First-principles data

[DD-r2SCAN] monoclinic HfO2 (P21/c), F on O's site next to Sr on Hf's site, in its lowest form at each charge (remark: not checked against measurements): lowest principal value of the elastic dipole (positive if it expands the crystal) (charge -1, Fermi level at the valence band top) = 12.8 eV, middle principal value of the elastic dipole (positive if it expands the crystal) (charge -1, Fermi level at the valence band top) = 16.7 eV, highest principal value of the elastic dipole (positive if it expands the crystal) (charge -1, Fermi level at the valence band top) = 24.8 eV
[DD-r2SCAN] alpha-aluminium oxide (R-3c), F_O-Cl_O associate, most favourable atomic arrangement for each defect charge (remark: the pair may not be bound; not checked against measurements): lowest principal value of the elastic dipole (positive if it expands the crystal) (charge +2, Fermi level at the valence band top) = 13.6 eV, middle principal value of the elastic dipole (positive if it expands the crystal) (charge +2, Fermi level at the valence band top) = 19.5 eV, highest principal value of the elastic dipole (positive if it expands the crystal) (charge +2, Fermi level at the valence band top) = 43.4 eV
[hybrid DFT (HSE06)] rhombohedral perovskite lanthanum aluminum oxide, Co_i center, in the energetically most favorable arrangement on its migration route (remark: rough, as the host's stress is far from linear; a rival form or path lies close; the supercell may bias an open shell's anisotropy; depends on the cell's size; not checked against measurements): lowest principal value of the elastic dipole (positive if it expands the crystal) (charge 0) = 9.6 eV, middle principal value of the elastic dipole (positive if it expands the crystal) (charge 0) = 15.5 eV, highest principal value of the elastic dipole (positive if it expands the crystal) (charge 0) = 22.3 eV
[DFT (r2SCAN)] 4H-carborundum, P_Si-Mg_Si associate, most favourable atomic arrangement for each defect charge (remark: not checked against measurements): lowest principal value of the elastic dipole (positive if it expands the crystal) (charge +1, Fermi level at the valence band top) = 1.8 eV, middle principal value of the elastic dipole (positive if it expands the crystal) (charge +1, Fermi level at the valence band top) = 6.2 eV, highest principal value of the elastic dipole (positive if it expands the crystal) (charge +1, Fermi level at the valence band top) = 12.4 eV
[DD-r2SCAN] alpha-quartz SiO2 (P3221), Ga on Si's site next to N on O's site, in its lowest form at each charge (remark: the supercell may bias an open shell's anisotropy; not checked against measurements): lowest principal value of the elastic dipole (positive if it expands the crystal) (charge -1, Fermi level at the valence band top) = 0.8 eV, middle principal value of the elastic dipole (positive if it expands the crystal) (charge -1, Fermi level at the valence band top) = 1.6 eV, highest principal value of the elastic dipole (positive if it expands the crystal) (charge -1, Fermi level at the valence band top) = 6.1 eV
[DD-r2SCAN] gallium(III) nitride, Cd_Ga-Be_Ga associate, most favourable atomic arrangement for each defect charge (remark: not checked against measurements): lowest principal value of the elastic dipole (positive if it expands the crystal) (charge -1, Fermi level at the valence band top) = -0.7 eV, middle principal value of the elastic dipole (positive if it expands the crystal) (charge -1, Fermi level at the valence band top) = 2.5 eV, highest principal value of the elastic dipole (positive if it expands the crystal) (charge -1, Fermi level at the valence band top) = 5.4 eV
[hybrid DFT (HSE06)] ordered Hf0.5Zr0.5O2 (Pc), La_Hf-Al_Hf associate, atomically ordered alloy, global-minimum geometry for each charge state q (remark: not checked against measurements): lowest principal value of the elastic dipole (positive if it expands the crystal) (charge -2, Fermi level at the valence band top) = 3.7 eV, middle principal value of the elastic dipole (positive if it expands the crystal) (charge -2, Fermi level at the valence band top) = 14.4 eV, highest principal value of the elastic dipole (positive if it expands the crystal) (charge -2, Fermi level at the valence band top) = 23.8 eV